Calculated properties

bare Cu(111), reaction Ir(MeCp)(chd) → C12H14Ir* + H* (by C-H scission; Ir(MeCp)(chd) = (1,3-cyclohexadiene)(methylcyclopentadienyl)iridium), 0.88 nm² cell, gas at 10 Pa by transition-state theory on r2SCAN+rVV10 (remark: this method missed its lab check on sticking probabilities; with estimated vibrations) → Arrhenius activation energy at 250 °C, relative to the adsorbed state 0.83 eV, log10 of the prefactor of the reaction from the adsorbed state in s⁻¹ at 250 °C 12.5, decadic logarithm of the rate coefficient in s⁻¹ for reaction out of the adsorbed state at 250 °C 4.4, common logarithm of the rate coefficient for the reverse process (per second) at 250 °C 4.3, log10 of the reactive uptake coefficient at 250 °C -4.8
amorphous SiO2 with 4.1 OH per nm², reaction [C7H5O2]* + Ru(tmm)(CO)3 → [C7H5O2]Ru(tmm)(CO)2* + CO (Ru(tmm)(CO)3 = tricarbonyl(trimethylenemethane)ruthenium) at a full inhibitor layer of benzoic acid (bound by PhCOOH + OH* → C7H5O2* + H2O; 3.4 per nm²), less one molecule per cell,, 1.45 nm² cell, gas at 10 Pa by transition-state theory on r2SCAN+rVV10 (remark: not checked against measurements; an unconfirmed saddle; one patch of a glass that a learned potential made; the slab has a lower form; with estimated vibrations) → Arrhenius activation energy at 250 °C, relative to the adsorbed state 1.79 eV, log10 of the prefactor of the reaction from the adsorbed state in s⁻¹ at 250 °C 14.1, decadic logarithm of the rate coefficient in s⁻¹ for reaction out of the adsorbed state at 250 °C -3.1, common logarithm of the rate coefficient for the reverse process (per second) at 250 °C 8.7, log10 of the reactive uptake coefficient at 250 °C -13.9
a-Si₃N₄ with 4.3 NH₂/nm² and 4.3 NH/nm², reaction N-H* + Ru(tmm)(CO)3 → N-Ru(CO)3(tmm·H)* (Ru(tmm)(CO)3 = tricarbonyl(trimethylenemethane)ruthenium) at a full inhibitor layer of pinacolborane (bound by HBpin + H* → BC6H12O2* + H2; 1.7 per nm²), in-plane cell area 1.16 nm², pressure of the gas 10 Pa by transition-state theory on optB88-vdW//r2SCAN+rVV10 (remark: not checked against measurements; its edge-sharing tetrahedra may be unusually reactive; one patch of a glass that a learned potential made; the slab has a lower form; with estimated vibrations) → Arrhenius activation energy at 250 °C, relative to the adsorbed state 1.23 eV, decadic logarithm of the rate coefficient in s⁻¹ for reaction out of the adsorbed state at 250 °C 1.3, common logarithm of the rate coefficient for the reverse process (per second) at 250 °C 8.2, base-10 logarithm of the per-site forward rate in s⁻¹ at 250 °C, assuming no reverse reaction -5.9
clean W(110) surface, reaction [C6H6N]* + Hf(MeCp)2Me2 → Me* + [C6H6N]Hf(MeCp)2Me* (Hf(MeCp)2Me2 = dimethylbis(methylcyclopentadienyl)hafnium) at a full inhibitor layer of aniline (bound by aniline → C6H6N* + ½ H2; 2.7 per nm²), in-plane cell area 1.48 nm², pressure of the gas 10 Pa by transition-state theory on r2SCAN+rVV10 (remark: not checked against measurements; with estimated vibrations) → Arrhenius activation energy at 250 °C, relative to the adsorbed state 0.70 eV, log10 of the prefactor of the reaction from the adsorbed state in s⁻¹ at 250 °C 11.3, decadic logarithm of the rate coefficient in s⁻¹ for reaction out of the adsorbed state at 250 °C 4.6, common logarithm of the rate coefficient for the reverse process (per second) at 250 °C 2.0, base-10 logarithm of the per-site forward rate in s⁻¹ at 250 °C, assuming no reverse reaction -2.3
TiN (100), bare, reaction C5H13O2Si* + H2O → C5H14O3Si + H* at a full inhibitor layer of trimethoxy(propyl)silane (bound by Si(nPr)(OMe)3 → SiC5H13O2* + CH3O*; 1.7 per nm²), in-plane cell area 1.78 nm², pressure of the gas 10 Pa by transition-state theory on r2SCAN+rVV10 (remark: this method missed its lab check on layers' densities and losses; other bonds change too) → Arrhenius activation energy at 250 °C, relative to the adsorbed state 1.58 eV, log10 of the prefactor of the reaction from the adsorbed state in s⁻¹ at 250 °C 13.1, decadic logarithm of the rate coefficient in s⁻¹ for reaction out of the adsorbed state at 250 °C -2.2, log10 of the reactive uptake coefficient at 250 °C -13.1
clean Ru(0001) surface, reaction C3H7O* + H2O → iPrOH + OH* at a full inhibitor layer of isopropanol (bound by iPrOH → C3H7O* + ½ H2; 3.8 per nm²), in-plane cell area 1.57 nm², pressure of the gas 10 Pa by transition-state theory on r2SCAN+rVV10 (remark: this method missed its lab check on layers' densities and losses; a lower path may exist; a structure isn't fully relaxed; includes a rearrangement of the surface) → Arrhenius activation energy at 250 °C, relative to the adsorbed state 0.58 eV, log10 of the prefactor of the reaction from the adsorbed state in s⁻¹ at 250 °C 13.2, decadic logarithm of the rate coefficient in s⁻¹ for reaction out of the adsorbed state at 250 °C 7.6
bare Rh(111), reaction Ru(EtCp)2 → C14H17Ru* + H* (by C-H scission; Ru(EtCp)2 = bis(ethylcyclopentadienyl)ruthenium) at a full inhibitor layer of (dimethylamino)trimethylsilane (bound by SiMe3(NMe2) → SiC5H14N* + ½ H2; 2.0 per nm²), 0.99 nm² cell, gas at 10 Pa by transition-state theory on r2SCAN+rVV10 (remark: not checked against measurements; crowded by its periodic images; r2SCAN+rVV10's magnetism here may be an artefact; with estimated vibrations) → Arrhenius activation energy at 250 °C, relative to the adsorbed state 0.87 eV, log10 of the prefactor of the reaction from the adsorbed state in s⁻¹ at 250 °C 13.0, decadic logarithm of the rate coefficient in s⁻¹ for reaction out of the adsorbed state at 250 °C 4.7
hydroxylated monoclinic HfO₂(1̄11) slab with a terminal OH density of 2.3 nm⁻² and a bridging OH density of 2.3 nm⁻², reaction O-[C3H9Si]* + Ru(EtCp)2 → O-Ru(EtCp)* + [C3H9Si]EtCp (Ru(EtCp)2 = bis(ethylcyclopentadienyl)ruthenium) at a full inhibitor layer of (dimethylamino)trimethylsilane (bound by SiMe3(NMe2) + H* → SiC3H9* + C2H7N; 3.1 per nm²), in-plane cell area 1.31 nm², pressure of the gas 10 Pa by transition-state theory on rev-vdW-DF2//r2SCAN+rVV10 (remark: not checked against measurements; crowded by its periodic images; from a constrained structure, not a true saddle; with estimated vibrations) → Arrhenius activation energy at 250 °C, relative to the adsorbed state 5.93 eV, decadic logarithm of the rate coefficient in s⁻¹ for reaction out of the adsorbed state at 250 °C -43.9
bare Pnma-NiSi(010) (b < a, c), reaction Ru(EtCp)2 → Ru(EtCp)* + EtCp* (Ru(EtCp)2 = bis(ethylcyclopentadienyl)ruthenium) at a full inhibitor layer of (dimethylamino)trimethylsilane (bound by SiMe3(NMe2) → SiC5H14N* + ½ H2; 0.9 per nm²), in-plane cell area 1.13 nm², pressure of the gas 10 Pa by transition-state theory on r2SCAN+rVV10 (remark: not checked against measurements; from a constrained structure, not a true saddle; the slab has a lower form; with estimated vibrations) → Arrhenius activation energy at 250 °C, relative to the adsorbed state 1.77 eV, log10 of the prefactor of the reaction from the adsorbed state in s⁻¹ at 250 °C 13.0, decadic logarithm of the rate coefficient in s⁻¹ for reaction out of the adsorbed state at 250 °C -4.0, common logarithm of the rate coefficient for the reverse process (per second) at 250 °C -8.4, log10 of the reactive uptake coefficient at 250 °C -12.2
model native oxide of W: a-WO₃, 4.1 OH nm⁻², reaction C2H5O* + H2 → EtOH + H* at a full inhibitor layer of ethanol (bound by EtOH + OH* → C2H5O* + H2O; 3.4 per nm²), in-plane cell area 1.46 nm², pressure of the gas 10 Pa by transition-state theory on r2SCAN+rVV10 (remark: this method missed its lab check on layers' densities and losses; one patch of a glass that a learned potential made) → Arrhenius activation energy at 250 °C, relative to the adsorbed state 1.98 eV, log10 of the prefactor of the reaction from the adsorbed state in s⁻¹ at 250 °C 10.3, decadic logarithm of the rate coefficient in s⁻¹ for reaction out of the adsorbed state at 250 °C -8.8, common logarithm of the rate coefficient for the reverse process (per second) at 250 °C 6.1, log10 of the reactive uptake coefficient at 250 °C -21.4
Si(100)-(2×1), with one NH2 and one H on each dimer, and every NH2 on the same side of the row, reaction N-H* + MoOCl4 → N-MoOCl3* + HCl, 1.18 nm² cell, gas at 10 Pa by transition-state theory on r2SCAN+rVV10 (remark: this method missed its lab check on sticking probabilities; an electron probably moves on adsorption; the path was followed in a higher electronic state) → Arrhenius activation energy at 250 °C, relative to the adsorbed state 0.66 eV, log10 of the prefactor of the reaction from the adsorbed state in s⁻¹ at 250 °C 11.4, decadic logarithm of the rate coefficient in s⁻¹ for reaction out of the adsorbed state at 250 °C 5.0
clean Mo(110) surface, reaction MoO2Cl2 → MoO2Cl2* (between the inhibitors) at a full inhibitor layer of octylphosphonic acid (bound by OctPO3H2 → PC8H18O3* + ½ H2; 5.9 per nm²), less one molecule per cell,, in-plane cell area 1.54 nm², pressure of the gas 10 Pa by transition-state theory on r2SCAN+rVV10 (remark: not checked against measurements; from a constrained structure, not a true saddle; the reference layer relaxed to a lower form; the top may be a constrained point on the way into the layer; with estimated vibrations) → Arrhenius activation energy at 400 °C, relative to the adsorbed state 1.01 eV, log10 of the prefactor of the reaction from the adsorbed state in s⁻¹ at 400 °C 11.8, decadic logarithm of the rate coefficient in s⁻¹ for reaction out of the adsorbed state at 400 °C 4.3, log10 of the reactive uptake coefficient at 400 °C -6.7
wurtzite CoO(0001) with 5.7 bridging OH per nm² (a model of native cobalt oxide), reaction O-H* + Mo(NtBu)2(NMe2)2 → O-Mo(NtBu)2(NMe2)* + HNMe2 (Mo(NtBu)2(NMe2)2 = bis(tert-butylimido)bis(dimethylamido)molybdenum), in-plane cell area 1.40 nm², pressure of the gas 10 Pa by transition-state theory on optB88-vdW//r2SCAN+rVV10 (remark: r2SCAN+rVV10 missed its lab check on sticking probabilities; this method nearly closes the oxide's gap) → Arrhenius activation energy at 250 °C, relative to the adsorbed state 0.14 eV, decadic logarithm of the rate coefficient in s⁻¹ for reaction out of the adsorbed state at 250 °C 11.6, common logarithm of the rate coefficient for the reverse process (per second) at 250 °C 4.8, log10 of the reactive uptake coefficient at 250 °C 0.0
AlN(0001), with NH2 on three in four of the top Al atoms and NH3 on the rest, carrying the product of N-H* + Ru(EtCp)(NC4H4) → N-Ru(EtCp)* + pyrrole, reaction Ru(EtCp)* + H2 → RuH(EtCp)* + H* (with that H on an atom that held the fragment), in-plane cell area 1.00 nm², pressure of the gas 10 Pa by transition-state theory on HSE06-D3(BJ)//r2SCAN+rVV10 (remark: not checked against measurements; the polar slab has an unscreened field; the precursor's own reaction is doubtful) → Arrhenius activation energy at 250 °C, relative to the adsorbed state 0.89 eV, decadic logarithm of the rate coefficient in s⁻¹ for reaction out of the adsorbed state at 250 °C 1.6, common logarithm of the rate coefficient for the reverse process (per second) at 250 °C 4.3, base-10 logarithm of the per-site forward rate in s⁻¹ at 250 °C, assuming no reverse reaction -5.8
amorphous TiO2 with 4.1 OH per nm², reaction O-[C3H9Si]* + TiCl4 → O-TiCl3* + [C3H9Si]Cl at a full inhibitor layer of (dimethylamino)trimethylsilane (bound by SiMe3(NMe2) + H* → SiC3H9* + C2H7N; 3.4 per nm²), 1.46 nm² cell, gas at 10 Pa by transition-state theory on rev-vdW-DF2//r2SCAN+rVV10 (remark: not checked against measurements; one patch of a glass that a learned potential made; with estimated vibrations) → Arrhenius activation energy at 250 °C, relative to the adsorbed state 1.31 eV, decadic logarithm of the rate coefficient in s⁻¹ for reaction out of the adsorbed state at 250 °C 0.5, common logarithm of the rate coefficient for the reverse process (per second) at 250 °C -0.2, log10 of the reactive uptake coefficient at 250 °C -11.7
clean Co(0001) surface, reaction Ru(acac)3 → C15H20O6Ru* + H* (by C-H scission; Ru(acac)3 = tris(acetylacetonato)ruthenium), in-plane cell area 1.47 nm², pressure of the gas 10 Pa by transition-state theory on rev-vdW-DF2//r2SCAN+rVV10 (remark: this method missed its lab check on sticking probabilities; a higher saddle may lie on the way; crowded by its periodic images; the adsorbed molecule has a nearly broken bond; with estimated vibrations) → Arrhenius activation energy at 250 °C, relative to the adsorbed state 0.87 eV, decadic logarithm of the rate coefficient in s⁻¹ for reaction out of the adsorbed state at 250 °C 3.2